DFT results

Within r²SCAN, Ti4Ir2O (Fd-3m) (remark: In frozen waves, with the same functional but other settings, in which its weak moments weren't kept, the mode nearest to the one at 19 cm⁻¹ lies at 31, so that frequency is doubtful) is found to have a minimum mode Grüneisen parameter for frequencies at or above 50 cm-1 of 0.91.